* Si on the Ti site at the (101) twin boundary in C54 TiSi2, substituting on the most compressed Ti site, one antisite atom per 0.80 nm², with a the shortest axis and c the longest: r²SCAN (remark: not checked against measurements) segregation energy from substitutional solution in the TiSi2 bulk (negative when the solute is bound) -0.04 eV